Computed values

bare Ru(0001), reaction MoCl3* → MoCl2* + Cl* (further dissociation; following MoCl5 → MoCl4* + Cl* and then MoCl4* → MoCl3* + Cl*; the grafted Mo is bonded to four Ru of the surface), 1.01 nm² cell / RPBE//r2SCAN+rVV10 (remark: not checked against measurements; other bonds change too; the initial surface has a lower form) / reaction energy (ΔE_rxn): -1.34 eV